DFT results

We ran PBEsol on Ba2Fe2OS2F2 in I4/mmm ([001] axis strained uniaxially by -1.2%) (remark: doubtful: the average over energy may be far from the value at the Fermi level itself, and can even change the other way) and found that its average DOS within approximately ±0.2 eV of the Fermi level is 0.451 states/eV per atom and its spin polarization P close to the Fermi level is -41.25 %.
When La2FeSiO6 in P-1 is calculated with PBE+U, the volume per atom is 11.7 Å³/atom.
We ran LDA on RuCoNiSi6 in Imm2 (+1.5% shear strain between [100] and [001]) and found that its average DOS within approximately ±0.2 eV of the Fermi level is 0.339 states/eV per atom, its strain-induced change in total energy is 0.384 meV/atom and its shear stress σs is 0.599 GPa.
We ran GFN1-xTB (tight binding) on SiSn in Fm-3m and found that its energy difference ΔE with respect to the P3m1 phase is -177.3 meV/atom.
We ran PBE on HfZrO4 (hafnium zirconium oxide) in Pc and found that its conduction-band effective mass is 1.95 m₀.
We ran GFN1-xTB (tight binding) on 2H-WSSe (shear strain of +4.5% between the [1-100] and [11-20] directions) and found that its strain-induced change in total energy is 9.322 meV/atom and its shear stress σs is 3.737 GPa.
When ε-Ag3Sn in Pmmn ([100] axis strained uniaxially by +2.25%) is calculated with PBE, the calculated band gap is 0.00 eV. Measurements on unstrained Ag3Sn (Pmmn) find a band gap of 0 eV (a metal, no gap).
We ran PBE+SOC on CuPt-ordered Ga2PAs and found that its conduction-band effective mass is 0.09 m₀.
We ran GFN1-xTB (tight binding) on Al3PAs2 in P3m1 (on the lattice of Ga3PAs2) and found that its VRH shear modulus G is 27.58 GPa, its Hill-averaged Young's modulus is 68.01 GPa, its C11 is 84.54 GPa, its C12 is 25.30 GPa, its C13 is 18.59 GPa and its C33 is 88.21 GPa.
When InGaAlN3 (indium gallium aluminum nitride) in Imm2 is calculated with PBE, the longitudinal acoustic velocity (polycrystalline average) is 7.001 km/s, the transverse acoustic velocity vT in polycrystalline form is 3.910 km/s and the ΘD (elastic) is 554.3 K.
When a sheet of VSe2 (vanadium selenide) (both in-plane lattice constants changed by +1.5%) is calculated with r²SCAN (remark: not the ground state; doubtful), the average DOS within approximately ±0.2 eV of the Fermi level is 0.457 states/eV per atom, the strain-induced change in total energy is 4.136 meV/atom and the mean normal membrane stress (tension positive) is 1.308 N/m.
When delta-TiH2 in Fm-3m (+2.4% uniaxial strain along [111]) is calculated with PET-MAD-S 1.6 (machine-learned potential), the strain-induced change in total energy is 1.498 meV/atom and the uniaxial tensile stress (negative in compression) is 2.871 GPa.